Ca1 N10 Si7 [Pc] by r²SCAN shifted to the HSE06 gap => lowest photon energy with direct absorption coefficient α_dir ≥ 1 μm⁻¹ 5.65 eV, theoretical absorption onset relative to the band gap 0.56 eV, lowest photon energy with direct absorption coefficient α_dir ≥ 10 μm⁻¹ 6.03 eV, α_dir(589 nm) 0.00 per μm, ideal solar cell efficiency for a 0.5 μm thick absorber with direct absorption only 0.0 %
Cu1 Ge2 O6 Zn1 [C2/c] by r²SCAN shifted to the HSE06 gap => refractive index at 589 nm in a direction 31° from the a axis 1.83, index of refraction for b-polarized light (589 nm) 1.85, n(589 nm) at 46° from c 1.90
CaMg3Au4 [P4/mmm] by r²SCAN => Vzz at the Ca nucleus -0.33 ×10²¹ V/m², asymmetry parameter of the electric field gradient at Ca 0.00, magnitude of the Ca quadrupole coupling constant 0.322 MHz, Ca NQR frequency ν_NQR (highest line) 0.069 MHz
lithium aluminum molybdate [P-1] by HSE06 => theoretical direct band gap 5.23 eV, theoretical electronic band gap Eg with SOC included 5.15 eV
Hf1 In2 Pt4 Sc1 [P-6m2] by r²SCAN => mean Bader atomic volume of scandium 10.8 Å³, mean Bader atomic volume of hafnium 13.9 Å³, mean Bader atomic volume of platinum 22.6 Å³, mean Bader atomic volume of indium 16.7 Å³
Mo1 O5 P1 [Pnma] by r²SCAN+U => formation energy per atom -2.24 eV/atom
Dy3 Hf1 Rb3 S8 [R-3m] by r²SCAN+rVV10 shifted to the HSE06 gap => n∞ 2.19, electronic contribution to the dielectric constant 4.79, n(589 nm) 2.31, long-wavelength birefringence 0.134, Δn(589 nm) 0.175, νd 13
Cu1 Pd9 V2 [P4/mmm] by r²SCAN => DOS(EF) 1.00 per eV per atom
Ca2Pd2Au5In [P4/mbm] by r²SCAN => bandwidth of hyperbolic dispersion 0.00 eV, absorptive part ε2 of the interband dielectric function averaged from 800 to 2500 nm 47
Ag5 Cu3 H1 O16 P4 [C2/c] by r²SCAN+U => formation energy per atom -1.54 eV/atom
Cu5 Nb1 Pt6 [Cmmm] by r²SCAN => R(450 nm) 60 %, R(550 nm) 62 %, R(633 nm) 61 %, R(650 nm) 61 %
C8H8F4I2N2 [P21/c] by r²SCAN+rVV10 => electron m* at 9° relative to the c axis 5.6 m₀, electron effective mass along b 8.6 m₀, conduction-band effective mass 9° off the bc-plane normal 31 m₀